Simulation summary

With rev-vdW-DF2, we obtain for the reaction Hf(CH3O)(MeCp)2(NH2)* → Hf(MeCp)2(NH2)* + CH3O* on Hf/N-terminated HfN(100) a Hf-O bond length in the transition state (breaking bond) of 3.48 angstrom, a transition-state imaginary-mode wavenumber with immobile slab atoms, sign dropped of 102 1/cm, a net Bader charge on the adsorbate in the activated complex of -0.79 e and a ΔE_ZPE‡ for the forward reaction of 0.02 eV.